DFT results

According to hybrid DFT (HSE06), La2Co3Ge (R-3m, #166) (cell parameters taken from La2Rh3Ge) has a calculated energy band gap of 0.00 eV.
At the rev-vdW-DF2+SOC level, FeB2 (P6/mmm) shows a magnetization M of 0.20 μB/atom.
According to DFT (r2SCAN), CdHgZn2Se4 (P-42m) has an E_form of -0.66 eV per atom.
At the DFT (r2SCAN) level, Ba2CN2Cl2 (C2/m, #12) shows a V/N of 24.9 Å3/atom.